First-principles data

Calculations on trigonal Ga$_3$Al$_3$P$_2$Sb$_4$ (P3m1) with revPBE0 yield a calculated minimum direct band gap of 0.801 eV.
Calculations on tetragonal V$_4$GaSn (P4/mmm) with PBEsol yield a B$_0$ of 166 GPa.
With rVV10, we obtain for trigonal HfPtSSe$_3$ (P3m1) (under an applied pressure of 3 GPa) an average volume per atom of 22.0 Å³ per atom.
With r2SCAN, we obtain for tetragonal NaLi$_2$BN$_2$ (I4/mmm) an E$_f$ of -0.92 eV atom⁻¹.